Computed values

rMS-RPBEl predicts that Mg3Y intermetallic (Pm-3m) has a V/N of 26 Å³/atom.